Calculated properties

Crystal  Space group  Method  Energy of formation [eV/atom]
DyNiSb  F-43m  LDA  -1.0